First-principles data

r2SCAN gives tetragonal In5Cu in No. 123 (-4.5% biaxial strain in (100), no Poisson relaxation) a mean distance to the closest neighbouring atom of 2.914 Å, a minimum distance from In to its nearest neighbors of 2.771 Å and a maximum distance from In to its first-shell neighbors of 3.278 Å.

MACE-MPA-0 (machine-learned potential) gives Nb2IrCo in R-3m a mean atomic volume of 16 Å^3/atom.